Q: What does PBEsol give for intermetallic Pd2Be (space group I4/mmm, no. 139) (remark: not checked against measurements)?
A: The ħ²ω_p² (Drude, E ∥ a) is 53.8 eV² and the c-axis Drude plasma energy squared is 40.6 eV².

Task: estimate the DD-r2SCAN result for the gold–tellurium complex (Au(Si)–Te(Si)) in silicon-I (net spin 2 μB at charge +1 and 1 μB at charge 0) (remark: the spin is unsure; such values missed their lab check).
Answer: Franck–Condon relaxation energy in charge state +1 after a vertical transition from charge state 0 0.16 eV, SHR in charge state +1, from the geometry of charge state 0 11, effective phonon energy ħΩ in charge state +1, along the +1/0 configuration coordinate 15 meV, Franck–Condon relaxation energy in charge state 0 after a vertical transition from charge state +1 0.15 eV, SHR in charge state 0, from the geometry of charge state +1 11 and effective phonon energy ħΩ in charge state 0, along the +1/0 configuration coordinate 14 meV

Q: What does LAK on r2SCAN geometries give for an O atom (bonded to 2 Ga and 1 Zn; 2.78 Å from the defect) at interstitial H (charge +1; as a hydroxyl; nearest metals Zn at 2.3 Å, Ga at 2.4 Å, Zn at 2.6 Å, Zn at 2.8 Å and Ga at 3.1 Å) in Ga-Zn-O in the amorphous phase (Ga:Zn at. ratio 2:1) (remark: such values missed their lab check; a learned potential made the glass)?
A: The oxygen-17 quadrupolar coupling C_Q is 4.81 MHz.

Task: estimate the HSE06 result for a carbon-for-oxygen substitution (C(O)) in rutile tin dioxide (space group P4_2/mnm, no. 136) (in its lowest form at each charge) (remark: not checked against measurements).
Answer: charge-state transition level (−1/+2) referenced to the VBM 2.51 eV, pressure derivative of the (+2/-1) level position above the valence-band maximum 4 meV/GPa and d(EC − ET)/dp, +2/-1 level 51 meV/GPa

Q: What does PBEsol give for Cu substituting for Al at the coincidence interface of Al-terminated θ-CuAl2(001) with TiN(001) (one antisite atom per 0.72 nm², matched at 1:4 surface cells, rotated by 0°, TiN strained by 0.3% and 0.3%) (remark: the same calculation in r2SCAN missed its lab check; an idealized interface, with no sites tried inside the TiN)?
A: The Rice–Wang strengthening energy per antisite atom on the TiN fracture surface (positive if strengthening, negative if embrittling) is 2.87 eV.

Q: What does r²SCAN give for the [1-10] symmetric tilt Σ51(551) GB in face-centred cubic Cu (remark: not checked against measurements)?
A: The work of separation (W_sep) is 2.86 J m-2.

Task: estimate the ωB97M-V//ωB97X-D3(BJ) result for the gas-phase dissociative electron attachment e⁻ + SeCl(SH) → SeCl + SH⁻ (remark: not checked against measurements).
Answer: reaction threshold energy from thermochemistry at 0 K 0.08 eV

Task: estimate the HSE06 result for an O vacancy near the interface of amorphous SiO2 on amorphous InGaZnO4 (1.2 Å into the amorphous InGaZnO4 from interface 2, at a site bonded to 3 In) (remark: one site in one model).
Answer: net magnetic moment (spin only) in charge state 0 0.00 μ_B and shortest In···In separation across the vacancy, charge state 0 2.79 Å

Q: What does ωB97X-D3(BJ) give for gaseous Cu(nacnac)(CO)⁺ (doublet, cation of: carbonyl(N,N'-dimethyl-2,4-pentanediiminato)copper)?
A: The copper–nitrogen distance (centre to ligand) is 1.991 Å, the copper–carbon distance (centre to ligand) is 1.862 Å, the C–Cu–N angle is 131 degrees and the angle N-Cu-N is 99 degrees.

Q: What does r²SCAN give for O impurity in the Σ5 (001) twist GB of bcc Mo (one solute atom per 0.99 nm²) (remark: only its sign was checked against measurements)?
A: The change in Griffith work of interfacial separation per solute atom (Rice-Wang, negative if embrittling), solute kept at the site where cleavage finds it is -1.01 eV and the W_sep(segregated) − W_sep(clean), as-cleaved solute position is -0.16 J m-2.

Task: estimate the r2SCAN+rVV10 result for a rutile (110) TiO2/SnO2 SL (2 and 2 cation planes in turn, stress-free, space group P-1) (remark: not checked against measurements).
Answer: effective CN of Sn atoms 6, maximum displacement of tin atoms from their ideal sites 0.06 Å and maximum displacement of oxygen atoms from their ideal sites 0.12 Å

Task: estimate the r2SCAN-D4//ωB97X-D3(BJ) result for MoF5 + BH3 → MoHF4 + BH2F (gas-phase ligand exchange) (remark: not checked against measurements).
Answer: ΔH of reaction at 298 K -47.8 kJ mol⁻¹

Q: What does HSE06 give for tetragonal (P42/nmc) Hf0.5Zr0.5O2 with Sc on 6.25% of the cation sites and compensating vacancies on 1.56% of the O sites (stress-free, one quasi-random Hf15Zr15Sc2O63 cell) (remark: the same calculation in r2SCAN+rVV10 missed its lab check; functionals disagree widely)?
A: The mean static dielectric constant at fixed strain is 62.4, the smallest principal component of the clamped static dielectric tensor is 19.4, the intermediate principal static dielectric constant (strain-clamped) is 66.9 and the maximum principal static dielectric constant, strain-clamped is 101.0.

Q: What does r²SCAN give for an ordered alloy formed by replacing 1 out of every 6 Al atoms with Y in aluminum nitride (space group P6_3mc, no. 186) (wurtzite structure, neutral Al5YN6 cell of symmetry P31m, in shear on (10-10) along [-12-10], other stresses relaxed)?
A: The relative volume change at 21% shear strain is -1.5 %, the relative volume change at 24.5% shear strain is -2.1 %, the relative volume change at 28% shear strain is -3.0 % and the relative volume change at 31.5% shear strain is -4.0 %.

Task: estimate the PBEsol on r2SCAN+rVV10 geometries result for substitutional N on the O site at the 90° head-to-tail (011) domain wall of orthorhombic Pca2_1 Hf0.5Zr0.5O2 (a twin that exchanges b and c, by the operation (a,c,b), cations ordered in planes that alternate along a, charge -1, defect at (0.25, 0.75, 0.75) of the non-polar parent's cell, 3-fold O site, one defect per 75 Å² of wall) (remark: not checked against measurements; the periodic cell distorts the wall's potential step; uncorrected for its images' field, which can attract the wall).
Answer: absolute difference in defect energy between the two domains 0.001 eV

Task: estimate the RPBE//rev-vdW-DF2 result for SiCl3F* dissociation to SiCl2F* and Cl* on Mo/Si-terminated t-MoSi2(110) (remark: not checked against measurements).
Answer: ΔE_rxn (species adsorbed separately) -0.41 eV

Task: estimate the r2SCAN+rVV10 result for a free-standing (001) film of 4 cation layers cut from polar orthorhombic (Pca21) HfO2 (polar axis c, 1×2 cell, with 1 × (O²⁻ added on the positive face and O²⁻ taken off on the negative face) per 52 Å² cell, faces named by its polarization as cut) (remark: not checked against measurements; the film left that phase as it relaxed, and what it became depends on the search).
Answer: cation interlayer distance d_1,2, counted from the positive polar face 2.548 Å, cation interlayer distance d_2,3, counted from the positive polar face 2.639 Å and cation interlayer distance d_3,4, counted from the positive polar face 2.616 Å

Q: What does r²SCAN give for an O atom (of a hydroxyl; neighbours In at 2.17 Å (which has 5 O), In at 2.29 Å (6 O), In at 2.37 Å (6 O); H at 0.986 Å; 0.99 Å from the defect) at interstitial H (charge +1; as a hydroxyl; nearest metals In at 2.5 Å, Ga at 2.7 Å, In at 2.7 Å, In at 2.8 Å and In at 3.1 Å) in amorphous 2:1:1 indium-gallium-zinc oxide (remark: not checked against measurements; a learned potential made the glass; without the cell's charged background, about 0.2 eV higher per unit of positive charge; with the core hole its sign may differ)?
A: The O 1s BE shift (initial state only) vs. mean O BE of the defect-free film is 1.07 eV and the ΔEB(O 1s, initial state) with respect to the same site in the defect-free cell is 1.43 eV.

Q: What does r²SCAN give for a Zn atom (bonded to 4 O; to 5 O without the defect; 3.92 Å from the defect) at interstitial H (charge +1; as a hydroxyl; nearest metals Zn at 2.5 Å, Zn at 2.5 Å, In at 2.6 Å, Zn at 2.7 Å and In at 2.7 Å) in amorphous 1:1:4 indium-gallium-zinc oxide (remark: such values missed their lab check; a learned potential made the glass; includes a lasting rearrangement of the glass)?
A: The ⁶⁷Zn NQCC (C_Q) is 25.4 MHz and the asymmetry parameter η of the electric field gradient tensor is 0.80.

Q: What does transition-state theory on r2SCAN+rVV10 give for the reaction [C5H15N2Si]* + Ru(tmm)(CO)3 → [C5H15N2Si]Ru(tmm)(CO)2* + CO (Ru(tmm)(CO)3 = tricarbonyl(trimethylenemethane)ruthenium) at a full inhibitor layer of tris(dimethylamino)(methyl)silane (bound by SiMe(NMe2)3 + H* → SiC5H15N2* + C2H7N; 1.4 per nm²), less one molecule per cell, on amorphous SiO2 with 4.1 OH/nm² (1.45 nm² cell, gas at 10 Pa) (remark: not checked against measurements; an unconfirmed saddle; one patch of a glass that a learned potential made; the slab has a lower form; with estimated vibrations)?
A: The base-10 logarithm of the Arrhenius A factor for reaction from the adsorbed precursor state in s⁻¹ at 250 °C is 12.3 and the decadic logarithm of the rate coefficient in s⁻¹ for reaction out of the adsorbed state at 250 °C is -11.8.

Task: estimate the r²SCAN result for an In atom (bonded to 6 O; 3.62 Å from the defect) at an O vacancy holding one H (charge +1; as H on metal; the missing O was bonded to 2 Ga and 1 Zn; nearest metals Ga at 1.8 Å, Zn at 2.0 Å, Ga at 2.8 Å, Zn at 3.2 Å and In at 3.3 Å) in amorphous-phase InGaZnO4 (remark: such values missed their lab check, which had only other elements; a learned potential made the glass).
Answer: ¹¹⁵In quadrupole coupling C_Q (eQV_zz/h) -237 MHz and asymmetry parameter η of the electric field gradient tensor 0.32

Task: estimate the HSE06 result for a gallium–phosphorus divacancy (V(Ga)–V(P)) in zincblende gallium phosphide (charge +2, spin 1, about Cs symmetry, nucleus: P with 3 Ga at 2.35 to 2.36 Å, 3.67 Å from the atom with the most spin, mean of 2 alike) (remark: the isotropic part lacks core polarization).
Answer: ³¹P A-tensor principal component of least magnitude 181 MHz, middle principal phosphorus-31 HFC value by magnitude 183 MHz and largest-magnitude eigenvalue of A(³¹P) 392 MHz

Q: What does r2SCAN+rVV10 give for a single Cu adatom on Rh(111) with a quarter monolayer of N (remark: not checked against measurements; the slab's magnetism may be an artefact; the added element's arrangement is assumed)?
A: The Ea for hopping along the fast-diffusion direction is 0.254 eV.

Task: estimate the ωB97M-V//ωB97X-D3(BJ) result for the gas-phase dissociative electron attachment e⁻ + SnMeBr2 → SnMeBr + Br⁻ (remark: not checked against measurements).
Answer: reaction threshold energy from thermochemistry at 0 K -1.30 eV

Task: estimate the optB88-vdW//rev-vdW-DF2 result for CH2CHCHCH2 adsorbed on Al-terminated θ-CuAl2(001) (remark: the same calculation in rev-vdW-DF2 missed its lab check on binding energies).
Answer: Gibbs adsorption energy within the harmonic approximation at 200 °C and 10 Pa -0.51 eV, Gibbs adsorption energy within the harmonic approximation at 300 °C and 10 Pa -0.21 eV and Gibbs adsorption energy within the harmonic approximation at 400 °C and 10 Pa 0.08 eV

Q: What does a collision-limit estimate on PBE0-D3(BJ) give for the gas-phase reaction Hf(SiH3)(OMe)3 → Hf(OMe)3 + SiH3 (remark: not checked against measurements)?
A: The log10 of an upper bound on the high-pressure rate constant in s⁻¹ at 200 °C is -10.5, the log10 of an upper bound on the high-pressure rate constant in s⁻¹ at 300 °C is -5.2 and the log10 of an upper bound on the high-pressure rate constant in s⁻¹ at 400 °C is -1.6.

Task: estimate the ωB97M-V//ωB97X-D3(BJ) result for the product-side complex on the gas-phase pathway from CH3CH2SH + Si(OCH3)(OSiH3)3 to Si(OH)(OSiH3)3 + CH3CH2SCH3 (singlet; second reactant: a molecular model of a methoxy group; surface modeled: silica) (remark: not checked against measurements).
Answer: enthalpy relative to the separated reactants at 298 K -77.9 kJ mol⁻¹

Q: What does HSE06 give for a tungsten-for-zirconium substitution (W(Zr)) in monoclinic zirconium dioxide (net spin 1 μB at charge +1 and 2 μB at charge 0)?
A: The charge-state transition level (0/+1) referenced to the VBM is 3.54 eV and the charge-state transition level (0/+1) under the CBM is 1.75 eV.

Q: What does optB88-vdW//rev-vdW-DF2 give for the reaction WO* → W* + O* on W(110) (remark: the same calculation in rev-vdW-DF2 missed its lab check)?
A: The activation energy from the adsorbed reactant is 0.79 eV.

Task: estimate the r2SCAN + Boltzmann transport with a constant mean free path result for NbRhP (niobium rhodium phosphide) (space group Pnma, no. 62) (r2SCAN structure, axes b < a < c) (remark: not checked against measurements).
Answer: relative resistivity change in a transverse magnetic field (orbital effect, averaged over three axes, B times mean free path of 100 T nm) 2.1 %, relative resistivity change in a transverse magnetic field (orbital effect, averaged over three axes, B times mean free path of 1000 T nm) 56 %, longitudinal orbital magnetoresistance Δρ/ρ at Bℓ = 100 T nm, averaged over three axes 1.5 % and longitudinal orbital magnetoresistance Δρ/ρ at Bℓ = 1000 T nm, averaged over three axes 31 %

Q: What does HSE06 give for an O vacancy with added S near the interface of amorphous HfO2 on amorphous InGaZn4O7 (0.2 Å into the amorphous HfO2 from interface 1) (remark: one site in one model)?
A: The net magnetic moment (spin only) in charge state +2 is 0.00 μ_B, the nearest-neighbor distance of the S atom, to O, charge state +2 is 1.672 Å and the intrinsic atomic orbital charge, S atom, q = +2 is -0.02 e.

Task: estimate the scalar-relativistic r2SCAN result for an isolated pair of neutral Be and Kr atoms (lowest electronic state found, spin-unrestricted).
Answer: expectation value of the S² operator with the atoms 1.4 Å apart 0.00, expectation value of the S² operator with the atoms 1.5 Å apart 0.00, expectation value of the S² operator with the atoms 1.6 Å apart 0.00, expectation value of the S² operator with the atoms 1.8 Å apart 0.00, expectation value of the S² operator with the atoms 2 Å apart 0.00 and expectation value of the S² operator with the atoms 2.2 Å apart 0.00